Calculated properties

Within PBEsol+DMFT, ZrCo2P2 [I4/mmm] is found to have a largest lasting moment of a d shell in the paramagnet of 0.265 μB, a largest instantaneous moment of a d shell of 1.342 μB and a mass enhancement of the quasiparticles of 1.456.